Calculated properties

PBE run on ZrTi₂N₃ (zirconium titanium nitride) (P3̄m1), (101̄0) surface plane, thickness t = 8.0 Å finished: mean density of states in a window of roughly ±0.2 eV centred on E_F = 0.547 states/eV per atom
r2SCAN+D3(BJ) run on Mo4Se5S3 (Cm), sheet, 1 layer finished: cleaving energy = 0.43 J m-2
PBEsol run on ordered AlP₀.₇₅As₀.₂₅ (Amm2) finished: volumetric mass density = 2.713 g/cm3, average distance from each atom to its closest neighbor = 2.381 Å, a-axis lattice constant = 3.908 Å, lattice parameter b = 7.816 Å, cell parameter along the c axis = 11.05 Å, average distance from Al to its 4 nearest neighbors = 2.393 Å
PBE run on MoPt2-type Pt₂W, tungsten-site tantalum, 1 out of 9 finished: mean density of states in a window of roughly ±0.4 eV centred on E_F = 0.504 states/eV per atom